Computed values

Crystal	Case	Method	Remark	min. d(Cr–Ru), adsorbate Cr to surface Ru [Å]
Cr(CO)6 adsorbate on the clean (0001) surface of ruthenium	coverage 0.99 per nm², intact	rev-vdW-DF2	at best metastable, as a reacted form is lower in r2SCAN+rVV10	2.77